Computed values

According to r2SCAN+rVV10, the reaction WF5* + H2 → WHF4* + HF on surface product of WF₆ + N-H* → N-WF₅* + HF on a-Si₃N₄ with 4.3 NH₂ and 4.3 NH sites per square nanometer (1.16 nm² periodic slab model) (remark: its edge-sharing tetrahedra may be unusually reactive; one patch of a glass that a learned potential made; the precursor's own reaction is doubtful; the slab has a lower form) has a d(W–H) of the new bond in the product of 1.69 angstrom.